Computed values

Calculations on a self-standing CeO2(100) film of 6 cationic layers derived from the bulk Fm-3m fluorite structure (with 1 × (O added as a peroxide) on each face per 29 Å² cell) with LDA on r2SCAN+rVV10 geometries (remark: not checked against measurements) yield a surface energy (mean of both faces, relative to the crystal and free O2 at 0 K) of 1.49 J/m², an energy relative to the bulk cubic (fluorite, Fm-3m) phase and free O2 at 0 K of 455.9 meV per cation, an energy change from the bare film (per O added as a peroxide, taking up O2, negative if favorable) of -0.781 eV and a magnitude of the difference between its faces' vacuum levels of 0.00 eV.

With r2SCAN+rVV10, we obtain for a free-standing (112) film of 8 cation layers cut from tetragonal (P42/nmc) HfO2 (indexed on a 3.6 × 3.6 × 5.2 Å cell, with 3 × (O replaced by 2 F) on each face per 36 Å² cell) (remark: not checked against measurements; it may have no barrier to the lower form; only metastable) a surface energy (mean of both faces, relative to the crystal and free HF and H2O at 0 K) of -0.97 J/m², an energy relative to the bulk monoclinic (P21/c) phase and free HF and H2O at 0 K of -147.9 meV per cation, an energy above the lowest structure found for this film of 60 meV per cation and a magnitude of the difference between its faces' vacuum levels of 0.05 eV.

With r2SCAN+rVV10, we obtain for a substrate-free film of 8 cation planes cut parallel to (100) from a halite-type ZnO crystal (Fm-3m) (2×2 cell, with 2 H2O taken up on each face per 36 Å² cell) (remark: this method missed its lab check) a surface energy (mean of both faces, relative to the crystal and free H2O at 0 K) of 0.38 J/m² and an energy change from the bare film (per H2O taken up, negative if favorable) of -0.793 eV.

Calculations on an unsupported 8-cation-layer slab model of the (01-12) surface of α-Al2O3 (corundum, R-3c) (indexed on a 4.8 × 4.8 × 13.0 Å cell, with 1 × (3 O replaced by 2 N) on each face per 24 Å² cell) with PBEsol on r2SCAN+rVV10 geometries (remark: not checked against measurements) yield a surface energy (mean of both faces, relative to the crystal and free NH3 and H2O at 0 K) of 5.79 J/m², an energy relative to the bulk α (corundum, R-3c) phase and free NH3 and H2O at 0 K of 1097.6 meV per cation, an energy change from the bare film (per 3 O replaced by 2 N, taking up NH3 and giving off H2O, negative if favorable) of 5.998 eV and a magnitude of the difference between its faces' vacuum levels of 0.00 eV.

With HSE06 on r2SCAN+rVV10 geometries, we obtain for an isolated slab with 6 metal-atom layers built from bulk ferroelectric Pca21 ZrO2 in the (010) orientation (polar axis c, 1×2 cell, bare) (remark: not checked against measurements; it may have no barrier to the lower form; only metastable) a surface energy (mean of both faces) of 1.69 J/m², an energy relative to the bulk monoclinic (P21/c) phase of 534.1 meV per cation and a magnitude of the difference between its faces' vacuum levels of 0.75 eV.

Calculations on an antipolar o-Hf0.5Zr0.5O2 (001) film (Pbca, freestanding, 6 cation layers thick) (indexed on a 10.0 × 5.2 × 5.1 Å cell, Hf and Zr in alternate planes, bare) with one-shot HSE06 on r2SCAN+rVV10 orbitals and geometries (remark: not checked against measurements; it may have no barrier to the lower form; only metastable) yield a surface energy (mean of both faces) of 1.75 J/m² and an energy relative to the bulk monoclinic (P21/c) phase of 532.1 meV per cation.

Calculations on the (210) surface of Ir in Fm-3m (unreconstructed, vicinal to (110)) with DFT-PBEsol (remark: not checked against measurements) yield a surface energy of 3.54 J/m².

With LDA on rescaled PBEsol geometries, we obtain for Rh (4 3 0) in Fm-3m (unreconstructed, vicinal to (110)) (remark: not checked against measurements) a surface energy of 3.19 J/m².

Calculations on Pt (7 0 1) in Fm-3m (unreconstructed, vicinal to (100)) with DFT-PBEsol (remark: not checked against measurements) yield a surface energy of 2.29 J/m². In experiments on Pt (Fm-3m), the mean surface energy is 2.28 J/m² (at the melting point).

Calculations on the (4 3 -1) facet of Si2 W1 (C11b structure, unreconstructed, vicinal to (110), third lowest-energy edge termination in PBEsol at midway chemical potentials, whose least coordinated atom is W with 5 neighbours, with 1 fewer Si atom per period than the crystal and its terraces would have) with r2SCAN+rVV10 on rescaled PBEsol geometries (remark: not checked against measurements) yield a surface energy (chemical potentials midway between the pure elements' limits) of 3.16 J/m².

With DFT-PBEsol, we obtain for the (6-1-50) surface of Co in P63/mmc (unreconstructed, terrace ending in a close pair of planes, vicinal to (10-10), lowest-energy edge termination in PBEsol, whose least coordinated atom is Co with 7 neighbours) (remark: not checked against measurements) a surface energy of 2.85 J/m². In experiments on Co (phase not stated), the mean surface energy is 2.282 J/m² (high temperature, printed temperature unit doubtful).

With r2SCAN+rVV10, we obtain for a free-standing (11-20) film of 12 cation layers cut from hexagonal (P-3m1) La2O3 (indexed on a 3.9 × 3.9 × 6.1 Å cell, bare) (remark: not checked against measurements) a surface energy (mean of both faces) of 1.31 J/m², an energy relative to the bulk hexagonal (P-3m1) phase of 282.7 meV per cation and a magnitude of the difference between its faces' vacuum levels of 0.00 eV.